Calculations on the reaction Ru(acac)2(CO)2 → Ru(acac)2(CO)* + CO* (Ru(acac)2(CO)2 = bis(acetylacetonato)dicarbonylruthenium) at a full inhibitor layer of acetic acid (bound by AcOH → C2H3O2* + ½ H2; 7.6 per nm²) on bare Ru(0001) (1.57 nm² cell, gas at 10 Pa) with transition-state theory on r2SCAN+rVV10 (remark: not checked against measurements; from a constrained structure, not a true saddle; its electronic state is in doubt; the final products' energy is unknown; the inhibitors move aside, over an unknown barrier; with estimated vibrations) yield a common logarithm of the net per-site reaction rate in s⁻¹ at 150 °C, competition from other reactions ignored of -69.3, a common logarithm of the net per-site reaction rate in s⁻¹ at 250 °C, competition from other reactions ignored of -56.8 and a common logarithm of the net per-site reaction rate in s⁻¹ at 350 °C, competition from other reactions ignored of -48.2.

Calculations on the reaction O-H* + HfCp(NMe2)3 → O-Hf(C5H5)(NMe2)2* + HNMe2 (HfCp(NMe2)3 = (cyclopentadienyl)tris(dimethylamido)hafnium) at a full inhibitor layer of trimethoxy(phenyl)silane (bound by SiPh(OMe)3 + H* → SiC8H11O2* + CH4O; 2.5 per nm²) on amorphous HfO2 surface with an OH density of 6.7 nm⁻² (10 Pa gas pressure, 1.19 nm² cell) with transition-state theory on ωB97M-V//r2SCAN+rVV10 (remark: not checked against measurements; a structure isn't fully relaxed; from a constrained structure, not a true saddle; one patch of a glass that a learned potential made; the final products' energy is unknown; with estimated vibrations) yield a common logarithm of the net per-site reaction rate in s⁻¹ at 150 °C, competition from other reactions ignored of -64.7, a common logarithm of the net per-site reaction rate in s⁻¹ at 250 °C, competition from other reactions ignored of -53.7 and a common logarithm of the net per-site reaction rate in s⁻¹ at 350 °C, competition from other reactions ignored of -46.2.